With RPBE, we obtain for the (1 1 0) face of PbCl₂ in Fm3̄m (slab thickness = 12.2 Å) an ionization potential of 6.4 eV.

With DFT (PBEsol), we obtain for the (1 0 0) face of BiCuSeO in P4/nmm (slab thickness = 3.9 Å) a surface energy of 0.5 J/m2.

Calculations on NbO in Pm3̄m with DFT (PBEsol) yield a density of states within about 0.4 eV of the Fermi level of 0.396 states/eV per atom.

Calculations on V_Ir× in Sr₃Ir₂O₇ in Ccce (relative to the pure elements, supercell of 48 atoms) with DFT (PBE) (remark: doubtful: it includes the strain energy of another functional's geometry) yield a formation energy of 0.9 eV.

Calculations on a two-dimensional structure of Hf₃Se₅Te in R3 (2-layer) with r2SCAN+rVV10 yield a hole mass (harmonic mean over directions) of 0.185 m_e.

Calculations on the (11-20) surface of BaSrGa3Al in P3m1 (6.6 Å film) with DFT (PBEsol) yield a density of states within about 0.2 eV of the Fermi level of 0.686 states/eV per atom.

With DFT (PBEsol), we obtain for the (112̄0) face of CoRhAl in P3m1 (slab thickness = 6.7 Å) a magnetic moment of 0.5 μB/atom.

Calculations on the (1 0 0) face of CaN₂ in I4/mmm (slab thickness = 7.1 Å) with DFT (r2SCAN) yield a work function of 2.4 eV.